amorphous InGaZnO4 quenched at 270 K/ps, O atom (bonded to 1 Ga and 2 Zn; to 1 In, 1 Ga and 2 Zn without the defect; 2.70 Å from the defect) at interstitial H (charge -1; as a hydroxyl; nearest metals Ga at 2.5 Å, Ga at 2.6 Å, Zn at 2.6 Å, Ga at 2.8 Å and Zn at 2.9 Å) / LAK on r2SCAN geometries (remark: such values missed their lab check; a learned potential made the glass; it may ionize in a larger cell; metals trap two of the electrons, and in HSE06 such forms are almost never as stable as charge +1) / quadrupole coupling C_Q of ¹⁷O: -3.20 MHz
amorphous In-Zn mixed oxide with a molar In-to-Zn ratio of 1:3, In atom (bonded to 5 O; 2.89 Å from the defect) at interstitial H (charge -1; as a hydroxyl; nearest metals Zn at 2.4 Å, Zn at 2.5 Å, Zn at 2.6 Å, Zn at 2.6 Å and Zn at 2.7 Å) / DFT-r2SCAN (remark: not checked against measurements; a learned potential made the glass; it may ionize in a larger cell; metals trap two of the electrons, and in HSE06 such forms are almost never as stable as charge +1; without the cell's charged background, about 0.2 eV higher per unit of positive charge; with the core hole its sign may differ) / initial-state In 1s binding-energy shift (relative to its element's mean in the defect-free film): 0.33 eV / initial-state In 1s binding-energy shift (relative to the same atom without the defect): -0.10 eV
amorphous InGaZnO_x (In/Ga/Zn molar ratio 4/1/1), In atom (bonded to 5 O; 3.26 Å from the defect) at interstitial H (charge -1; as a hydroxyl; nearest metals In at 2.4 Å, In at 2.4 Å, In at 2.5 Å, In at 2.9 Å and Ga at 3.0 Å) / DFT-r2SCAN (remark: not checked against measurements; a learned potential made the glass; metals trap two of the electrons, and in HSE06 such forms are almost never as stable as charge +1; includes a lasting rearrangement of the glass; without the cell's charged background, about 0.2 eV higher per unit of positive charge; with the core hole its sign may differ) / initial-state In 1s binding-energy shift (relative to its element's mean in the defect-free film): 0.09 eV / initial-state In 1s binding-energy shift (relative to the same atom without the defect): -0.04 eV
breaking of the germanium-germanium bond in GeF3-GeH3 (a molecular model of germanium) by liquid water, 3 further explicit waters, in pure water, associative path / PBE0-D3(BJ)/SMD//B3LYP-D4 (remark: this method missed its lab check; no saddle was found, so a constrained structure stands in for it) / Gibbs energy of the first transition state relative to the separated reactants (Ge-O forms, 25 °C): 27.8 kJ/mol
orthorhombic disilicon dinitride oxide (Si2N2O) [Cmc2_1], silicon-site chromium, in its lowest form at each charge / DFT-HSE06 (remark: the supercell may bias an open shell's anisotropy; not checked against measurements) / slope of the formation energy with tensile biaxial strain in the (001) plane (charge -1, Fermi level at the valence band top): -182 meV/% / slope of the formation energy with tensile strain under uniaxial stress along [100] (charge -1, Fermi level at the valence band top): -104 meV/%
cubic zinc telluride (ZnTe) [F-43m], zinc-site tantalum / DD-RSH-CAM (remark: spin-orbit coupling matters here, and is left out; less sure for a partly filled d or f shell) / transition level above valence band (+2/+1): 0.30 eV / transition level below conduction band (+2/+1): 2.51 eV / transition level above valence band (+1/0): 1.82 eV / transition level below conduction band (+1/0): 0.99 eV / transition level above valence band (0/-1): 2.27 eV / transition level below conduction band (0/-1): 0.54 eV
methylated a-SiO2 (SiOCH model) with 2.8 Si-CH3 and 1.4 OH per nm², reaction O-[C4H12NSi]* + RuCp2 → O-Ru(C5H5)* + [C4H12NSi]C5H5 (RuCp2 = bis(cyclopentadienyl)ruthenium) at a full inhibitor layer of bis(dimethylamino)dimethylsilane (bound by SiMe2(NMe2)2 + H* → SiC4H12N* + C2H7N; 0.7 per nm²), 1.45 nm² cell, gas at 10 Pa / transition-state theory on HSE06-D3(BJ)//r2SCAN+rVV10 (remark: not checked against measurements; a higher saddle may lie on the way; one patch of a glass that a learned potential made; the slab may have a lower form; with estimated vibrations) / log10 of the rate constant of the reaction from the adsorbed state in s⁻¹ (250 °C): -24.9
the gas-phase reaction LaCl2(NHtBu) → LaCl2 + NHtBu / ωB97M-V//PBE0-D3(BJ) (remark: not checked against measurements) / bond dissociation enthalpy at 298 K: 402.8 kJ/mol / Gibbs energy of reaction at 298 K and 1 bar: 352 kJ/mol / Gibbs energy of reaction at 500 K and 1 bar: 314 kJ/mol / Gibbs energy of reaction at 700 K and 1 bar: 275 kJ/mol
Ti3AlC(001)/a-HfO2/Ti3AlC(001) MIM structure, Al atom (bonded to 8 Ti at 2.65 to 2.92 Å; in the electrode's outer plane) in a stack / LAK ΔSCF on r2SCAN geometries (remark: atoms' shifts narrowly missed their lab check; one small model of the interface; the stack's own moments are left out; the frozen core made Al's shifts 12% off in test molecules) / core-level Al 2p binding-energy shift (relative to the mean line inside the electrode): -0.45 eV
amorphous Ta2O5 with 4.7 OH per nm², reaction O-H* + MoCl5 → O-MoCl4* + HCl at a full inhibitor layer of acetylacetone (enol) (bound by Hacac + OH* → C5H7O2* + H2O; 3.1 per nm²), 1.27 nm² cell / optB88-vdW//r2SCAN+rVV10 (remark: not checked against measurements; one patch of a glass that a learned potential made; the slab has a lower form) / transition-state energy (relative to the separated reactants): 0.05 eV / activation barrier (from the adsorbed state): 1.22 eV / shift of the transition-state energy by the inhibitor (inhibited less uninhibited surface, each at its best site): 2.16 eV / reaction energy (from the separated reactants to the adsorbed products): -1.32 eV / reaction energy (from the separated reactants to the separated products): -0.81 eV
monoclinic As2Se3 [P21/c], Hf on As's site, on the 4e site with 3 Se neighbours at a mean 2.42 Å / r2SCAN+rVV10 / Bader charge of the Hf atom (defect charge +1): 2.02 e / Bader charge of the Hf atom (defect charge 0): 2.04 e / Bader charge of the Hf atom (defect charge -2): 1.95 e / Bader charge of the Hf atom (defect charge -3): 1.93 e
dissociative electron ionisation of an isolated CdF molecule into Cd⁺, neutral F and 2 outgoing electrons / PBE0-D3(BJ)//ωB97X-D3(BJ) (remark: not checked against measurements) / thermochemical threshold energy at 0 K: 11.28 eV